Simulation summary

[HSE06 on r2SCAN geometries] melt-quenched amorphous InGaZnO₄ (quench rate 270 K/ps), O atom (bonded to 2 In and 1 Ga; 3.14 Å from the defect) at an O vacancy (charge +2; the missing O was bonded to 1 In, 1 Ga and 1 Zn; nearest metals Zn at 2.1 Å, In at 2.5 Å, Ga at 3.0 Å, Ga at 3.1 Å and Ga at 3.5 Å) (remark: such values missed their lab check; a learned potential made the glass): electric quadrupole coupling constant C_Q of the O-17 nucleus = 4.84 MHz